DFT (r2SCAN) run on Au3Ag5 (space group I-4m2), (100) surface, 8.1 Å film finished: WF = 4.4 eV
DFT-PBEsol run on hexagonal V₅BGe₃ (space group P6₃/mcm), Al_B center, 1-in-4 replacement finished: energy of substitution = 2.3 eV
DFT-PBEsol run on tetragonal RuRhCo (space group I4mm) (remark: without LO-TO splitting) finished: maximum zone-center phonon frequency (no LO-TO splitting) = 263 cm⁻¹
DFT (r2SCAN) run on (10-10) hexagonal Zr₃PtNi₂Zn₃ surface (space group P-62m), 6.0 Å thin film finished: mean NN distance = 2.524 Å, slab thickness d between the centres of the outermost atoms = 4.522 Å, minimum interatomic distance = 2.440 Å